DFT results

the gas-phase reaction Hf(N(CH3)2)3Cp → Hf(N(CH3)2)3 + Cp by a collision-limit estimate on ωB97M-V//PBE0-D3(BJ) with Lindemann falloff (remark: not checked against measurements) => lg(k_upper / s⁻¹) at 300 °C, 100 Pa of N₂ -18.4
amorphous SiO2 with 4.1 F per nm², etch step (*O)2SiF2 + CHF3(g) → (*O)SiF3 + *OCHF2 (CHF3 breaking the Si-O back bond), at the Si that starts bonded to F at 1.56, F at 1.58, O at 1.60 and O at 1.61 Å, whose 1.61 Å bond breaks, 1.45 nm² cell by rev-vdW-DF2//r2SCAN+rVV10 (remark: r2SCAN+rVV10 missed its lab check on barriers; one patch of a glass that a learned potential made; one site of one small amorphous model; the surface is metastable, as it has a lower form) => energy barrier from the adsorbed reactants to the transition state 2.46 eV, ETS (relative to separated reactants) 2.17 eV, activation energy of the reverse reaction 2.28 eV, overall energy barrier (largest rise from any state to a later one) 2.46 eV
amorphous In-Ga oxide (In:Ga = 1:2), O atom (neighbours Ga at 1.93 Å (which has 6 O), Ga at 1.97 Å (5 O), Ga at 2.20 Å (4 O), In at 2.21 Å (6 O); 3.07 Å from the defect) at an O vacancy holding one H (charge 0; as H on metal; the missing O was bonded to 2 In and 1 Ga; nearest metals In at 1.8 Å, Ga at 1.9 Å, In at 2.4 Å, Ga at 3.2 Å and Ga at 3.3 Å) by LAK on r2SCAN geometries (remark: not checked against measurements; a learned potential made the glass; it may ionize in a larger cell; this form is never the stable one in HSE06) => oxygen-17 isotropic hyperfine coupling (HFC) -50.9 MHz, ¹⁷O HFC tensor principal value of least magnitude -41.6 MHz, intermediate-magnitude ¹⁷O A-tensor principal component -41.7 MHz, largest-magnitude principal value of the ¹⁷O hyperfine tensor -69.4 MHz
ferroelectric LiNbO3 (space group R3c), Ce on Li's site by hybrid DFT (HSE06) (remark: not checked against measurements) => free-to-bound emission linewidth at 300 K (hole capture in charge state +2) 0.70 eV